Formula  Space group  Case  Method  Remark  Result  observed
GaAl2BN4  P3m1  -  PET-OMAD-S (machine-learned potential)  -  volume 9.6 Å³/atom  -
α-lithium oxide  -  -  r²SCAN  -  lattice constant a 4.573 Å; density 2.075 g/cm³; mean distance to the nearest neighbour 1.980 Å  a = 4.611 Å (anti-fluorite, 298 K), density = 2013 kg/m³, or 2.013 g/cm³ (298 K)
InAsO4  I41/a  on the lattice of BiAsO4  HSE  -  mean distance to the nearest neighbour 1.827 Å; mean distance from the In site to its 8 nearest neighbours 2.439 Å  -
Nb₃Al₂  P4/mbm  -  r²SCAN  -  density of states within about 0.2 eV of the Fermi level 0.371 states/eV per atom; shear modulus (Hill average) 104.1 GPa; Young's modulus (Hill average) 258.1 GPa; elastic constant C11 289.1 GPa; elastic constant C12 110.0 GPa; elastic constant C13 107.9 GPa  -
BSbO₄  F4̄3m  -  HISS+SOC  -  computed band gap 5.44 eV  -
MoSe₃ (molybdenum triselenide)  P2₁/c  -  PET-OMAD-S (machine-learned potential)  -  volume 21.9 Å³/atom  -
PbHg₂S₃  Cc  -  HSE  doubtful: it relaxed to a cell whose proportions differ from the given one's by over 8%  energy of formation -0.28 eV/atom  -
Pb₃Si₂C₃  Fmm2  -  BEEF-vdW  -  density of states within about 0.2 eV of the Fermi level 0.592 states/eV per atom  -